{"compound": "D019 WCo3", "system": "(0001) facet", "method": "r2SCAN", "vacuum work function [eV]": 5.04}
{"compound": "MgTe", "space_group": "Pnnm, no. 58", "method": "r²SCAN+rVV10", "magnetization M [μB/atom]": 0.00}
{"compound": "Ni3CoO4", "space_group": "R-3m", "method": "HSE06", "formation enthalpy [eV atom⁻¹]": -1.47}
{"compound": "Be4Ge5Sb6Te", "space_group": "F-43m, no. 216", "method": "r2SCAN", "formation enthalpy [eV atom⁻¹]": -0.05}
{"compound": "VCr2Cu", "space_group": "Cmme", "method": "r2SCAN", "maximum local magnetic moment [Bohr magnetons]": 2.38, "μ_0M [T]": 0.00, "magnitude of the spin polarisation P at the Fermi energy [%]": 0.00, "min(E_non-FM) − E_FM [meV per magnetic atom]": -137}
{"compound": "VF5", "space_group": "P21, no. 4", "system": "no spin", "method": "r²SCAN+U+rVV10", "formation enthalpy [eV atom⁻¹]": -2.77, "experiment": "VF5 (orthorhombic, Pnma): formation enthalpy = -1481 kJ/mol"}
{"compound": "Mg3Co2Zn", "space_group": "Fd-3m, no. 227", "system": "double counting: fixed, bands: pbesol, kelvin: 600", "method": "PBEsol+DMFT at 600 K with a fixed double counting, paramagnetic", "DMFT-calculated electronic gap of the paramagnet [eV]": 0.0, "DFT+DMFT mass enhancement factor": 1.61, "DMFT Sommerfeld coefficient C_el/T per formula unit [mJ/(mol K²)]": 18.7, "maximum persistent local moment μ_loc (one Cartesian component, paramagnetic DMFT) [Bohr magnetons]": 0.39, "maximum instantaneous local moment along a single axis (DMFT) [Bohr magnetons]": 1.39}
{"compound": "Sr2B", "space_group": "I4/mmm, no. 139", "method": "r2SCAN", "formation enthalpy [eV atom⁻¹]": -0.15}
{"compound": "MnIrB", "space_group": "Amm2", "method": "r2SCAN", "compression modulus [GPa]": 227}
{"compound": "Sn2OS3", "space_group": "P-3m1, no. 164", "method": "r²SCAN+rVV10", "crystallographic density D_x [g/cm3]": 4.82, "energy relative to the most stable decomposition products [meV/atom]": 83, "cohesive energy (E_coh) [eV atom⁻¹]": 3.96}
{"compound": "HgBeTe2", "space_group": "I-42d", "system": "(102) surface", "method": "r²SCAN+rVV10", "γ_surf [J/m^2]": 0.39}
{"compound": "Ti4RuGe", "space_group": "P21/m, no. 11", "method": "r2SCAN", "formation enthalpy [eV atom⁻¹]": -0.57}
{"compound": "AuCrTiMoO6", "space_group": "P21/c", "method": "r²SCAN+U", "maximum local magnetic moment [Bohr magnetons]": 2.38, "μ_0M [T]": 0.00, "magnitude of the spin polarisation P at the Fermi energy [%]": 0.00, "min(E_non-FM) − E_FM [meV per magnetic atom]": -48}
{"compound": "Ta4V13Cr3B16", "space_group": "Pmmm, no. 47", "method": "r2SCAN", "rigidity modulus [GPa]": 211, "Young's modulus [GPa]": 497}
{"compound": "Ag2HfTiO5", "space_group": "P1, no. 1", "method": "r2SCAN", "V/N [Å^3/atom]": 13.6}
{"compound": "Ta6ReAu", "space_group": "Pm-3", "method": "r2SCAN", "compression modulus [GPa]": 237}